First-principles data

PBEsol predicts that oxygen-deficient ferroelectric o-phase ZrO2 (Pca2_1), uncompensated, O-site vacancy fraction 6.25% (mechanically free, Zr32O60 cell, monodomain, long axis as 1, polarization as 3, sign of P taken from the fluorite reference) (remark: not checked against measurements) has a piezoelectric constant d33 of -7.4 pm/V, a piezoelectric constant d31 of -0.1 pm/V, a piezoelectric constant d32 of -2.4 pm/V, a piezoelectric constant d15 of -2.3 pm/V, a piezoelectric constant d24 of 9.0 pm/V and a piezoelectric constant d33,f of a clamped film (along c) of -8.41 pm/V.

B3LYP-D4/C-PCM with no outer waters predicts that Ir(NH3)5(H2O)³⁺ (aq) (singlet octahedral complex) has a O-H bond length of the most positive H of 0.974 Å, a zero-point energy of 592.4 kJ/mol and a coordination number of Ir of 6.